Simulation summary

We ran HSE06 hybrid DFT on the (010) surface of C₁₀H₁₃O₁₁Pr in P1̄, triclinic (outermost layer 2 H (out of H₃O), subsurface HO (out of H₃O) and CH₃, from the bulk band edges) (remark: 4f levels left out) and found that its IP is 6.58 eV. We ran r2SCAN+rVV10 with HSE06 band edges on a substitutional As impurity (As_P) in black P (Δμ at the growth limit of lowest defect ΔH_f) and found that its defect formation energy at the valence band maximum (q = 0) is 0.10 eV.